formula	symmetry	system	theory	remark	result
sillimanite (Al2SiO5)	Pnma	Bi substituting for Si, 1 in 4	LDA	-	net spin moment of the cell 0.970 μB; largest spin moment on one atom 0.294 μB
Fe2ZrBa3O9	P-3m1, no. 164	K incorporated on the Ba sublattice (site 2 of 2), 1 out of 9	MS1	-	net spin moment of the cell 23 μB
SrCuF4	I4/mcm	neutral Cu vacancy, 24-atom cell	PBEsol+SOC	-	net spin moment of the cell 2.997 μB; largest spin moment on one atom 1.067 μB; largest orbital moment on one atom, in size 0.107 μB
geikielite (TiMgO3)	R-3, no. 148	Lu incorporated on the Mg sublattice, 1 out of 8	WC	-	net spin moment of the cell 1 μB; largest spin moment on one atom 0.383 μB
FeF3	I41/amd	Zn substituting for Fe, 1 in 8	r2SCAN	doubtful: the moment doesn't fit the electron count, so bands are partly filled on this k-mesh	net spin moment of the cell 5.333 μB; largest spin moment on one atom 4.158 μB
TiBa2O4	P21/c, no. 14	Fe incorporated on the Ti sublattice, 1 out of 4	PBEsol	-	net spin moment of the cell 4 μB; largest spin moment on one atom 2.704 μB
CoMg	Fd-3m, no. 227	neutral Mg monovacancy, periodic cell with 24 atoms	PBEsol	doubtful	net spin moment of the cell 13.83 μB
perovskite TaKO3	-	W incorporated on the Ta sublattice, 1 out of 8	r²SCAN+D3(BJ)	doubtful	net spin moment of the cell 0.331 μB; largest spin moment on one atom 0.047 μB
HgSrAs2O7	P-1, no. 2	N incorporated on the O sublattice (site 4 of 7), 1 out of 28	PBEsol	-	net spin moment of the cell 1 μB; largest spin moment on one atom 0.582 μB
Ga2CaSiN4	I-42m, no. 121	neutral Si monovacancy, periodic cell with 32 atoms	PBEsol+D3(BJ)	-	net spin moment of the cell 4 μB; largest spin moment on one atom 0.545 μB
Zn3MgS3Te	Pm, no. 6	neutral Zn monovacancy (site 2 of 3), periodic cell with 32 atoms	DD-r²SCANH	doubtful	net spin moment of the cell 0.500 μB; largest spin moment on one atom 0.122 μB
ZnAg2SiTe4	I-4, no. 82	I incorporated on the Te sublattice, 1 out of 20	r2SCAN	-	net spin moment of the cell 1 μB; largest spin moment on one atom 0.294 μB